DFT results

Within PBE+D3(BJ), indium gallium aluminum telluride (In₃Ga₄AlTe₈) (P3m1, #156) (remark: doubtful: the gap is so narrow that the bands may be inverted) is found to have a hole mass (harmonic mean over directions) of 0.132 m_e.
TaWCN (P3m1, #156) was studied in SCAN, where its calculated band gap equals 0.00 eV.
A sheet of SnS (+3.2% uniaxial strain along a shortest lattice vector, other dimensions held) was studied in LDA (remark: doubtful: the k-points may have missed a band edge, or a crossing of bands), where its ionization potential equals 4.94 eV.
A two-dimensional (2D) nanosheet of PbMnCl₂I₂ (under an in-plane biaxial strain of +2.4%) was studied in HSE03, where its ionization potential equals 6.73 eV.